CrMoB3 (#38), superlattice with a 1 + 1 repeat / DFT (PBEsol) / mean distance from Mo to its 7 nearest neighbours: 2.293 Å